r2SCAN predicts that Hf substituting for Ti (site 2 of 2) in Ti2AgAl3 (space group P3m1) (1 in 8) has an electronic density of states near the Fermi level (within about 0.4 eV) of 0.628 states/eV per atom.
HSE06 predicts that the Cd2HgS3 (100) surface (space group #36) (d_slab = 6.2 Å) has a calculated smallest valence-to-conduction band gap at the same k-point of 2.547 eV.
r2SCAN gives the (100) surface of TaW4 (space group I4/m) (10.7 Å film) a workfunction of 4.37 eV.
MACE-MPA-0 (machine-learned potential) predicts that CrW5B8 (space group C2) has a modulus of rigidity (Hill average) of 184.9 GPa, a polycrystalline Young's modulus (Hill) of 470.5 GPa, a frequency of the highest optical mode at Γ in the computed cell of 755.3 cm-1, an enthalpy of mixing ΔH_mix from the Immm end members Cr3B4 and W3B4 of 8.433 meV/atom, a Hill-averaged Poisson ratio of 0.272 and a polycrystalline longitudinal sound velocity of 6.656 km s⁻¹.